Computed values

| Compound | Symmetry | Theory | Remark | Formation energy from the elements [eV per atom] |
|---|---|---|---|---|
| ZrPt6Al | #123 | hybrid DFT (HSE06) | doubtful: it includes the strain energy of another functional's geometry | -1.0 |
| KNaRbIrH6 | #216 | DFT-LDA | - | -0.4 |